Calculated properties

According to DFT (LDA), a (100) slab of BiIn$_3$Te$_4$ [I4/mmm] (15.6 Å film) has a workfunction of 4.60 eV.

According to DFT-PBEsol, a (001) slab of AuSbS$_2$ [P-1] (11.9 Å film) has a conduction band minimum below the vacuum level of 4.73 eV.

According to DFT (LDA), Re substituting for Mn (site 1 of 2) in Ti4Mn3Rh [Pmmm] (1 in 12) has a density of states within about 0.4 eV of the Fermi energy of 0.923 states/eV per atom, a spin polarization near E$_F$ of -22.41 %, a total magnetization of the cell of 3.579 μ_B and a maximum spin magnetic moment on a single atom of 0.638 μ_B.

According to optB88-vdW, GaAlCs$_2$H$_4$ [Pm] (remark: doubtful: it includes the strain energy of another functional's geometry) has a mixing energy relative to CsAlH$_2$ and CsGaH$_2$ in the Cmcm structure of -6.049 meV per atom.

At the DFT-HSE06 level, a (010) slab of GaCuBeSe$_3$ [Cm] (3.8 Å film) shows a γ$_{surf}$ of 0.28 J/m².

According to r²SCAN0, a neutral lithium vacancy in LiRbCl$_2$ [Cmcm] (48-atom cell) has a calculated widest band gap in the vicinity of the Fermi level of 4.745 eV, a calculated HOMO-LUMO energy gap ΔE$_{HL}$ of 2.682 eV, a total magnetization of the cell of 1 μ_B and a maximum spin magnetic moment on a single atom of 0.389 μ_B.

According to GAM, antimony on the nitrogen site (site 1 of 8) in InScN$_2$ [R3m] (1 in 24) has a calculated HOMO-LUMO energy gap ΔE$_{HL}$ of 0.123 eV.

At the DFT-PBEsol level, Ni substituting for Au in Pd2Au3In3 [P31m] (1 in 9) shows a density of states within about 0.4 eV of the Fermi energy of 0.281 states/eV per atom.

At the vdW-DF level, SnPbBiLaO$_6$ [R3] shows an electron band mass of 0.73 m_e.

According to DFT-r2SCAN, sodium on the tin site in rutile stannic oxide (25% Na) has a total magnetization of the cell of 3 μ_B and a maximum spin magnetic moment on a single atom of 0.790 μ_B.

At the DFT-HSE06 level, a (110)-oriented slab of In$_5$AgMg$_4$ (about 9 Å thick, with Sn for the outermost In) shows a density of states within about 0.2 eV of the Fermi energy of 0.299 states/eV per atom.

At the HISS+SOC level, a (100) slab of PbSr$_4$Se$_5$ [I4/m] (19.6 Å film) shows an ionisation energy of 4.74 eV.

According to PET-OMat-S (machine-learned potential), Ba3CoC4 [P-1] has a volume per atom of 21.4 Å³/atom.

At the DFT-HSE06 level, ZnCa$_2$O$_3$ [Immm] shows an enthalpy of formation of -2.42 eV per atom.

According to DFT-r2SCAN, a (101) slab of VTa$_4$Ge$_3$ [I4/mcm] (11.1 Å film) has a γ$_{surf}$ of 2.02 J/m².

According to DFT-r2SCAN, a neutral Ca-on-Cu antisite (4-fold site) in Ca2Cu3ZnGe4 [P-4m2] (30-atom cell) has a density of states within about 0.4 eV of the Fermi energy of 0.307 states/eV per atom.